[PBEsol on HSE06 geometries] aluminium nitride, hydrogen-hydrogen pair (H_i–H_i), charge -1, spin 1/2, about C3v symmetry, nucleus: Al with 4 N at 1.88 to 1.89 Å, 3.83 Å from the atom with the most spin, mean of 3 alike (remark: this charge is never the stable one; the isotropic part lacks core polarization): isotropic component of the aluminum-27 hyperfine interaction = 4.26 MHz, axial part b of the aluminum-27 hyperfine interaction (A∥ = A_iso + 2b) = 0.57 MHz
[DD-PBE0 on HSE06 geometries] α-aluminium oxide (R-3c), carbon-hydrogen pair (C_Al–H_i), charge -1, spin 1/2, about C1 symmetry, nucleus: Al with 6 O at 1.83 to 2.02 Å, 2.94 Å from the atom with the most spin (remark: this charge is never the stable one; the isotropic part lacks core polarization): isotropic component of the aluminum-27 hyperfine interaction = 7.22 MHz, axial part b of the aluminum-27 hyperfine interaction (A∥ = A_iso + 2b) = 1.04 MHz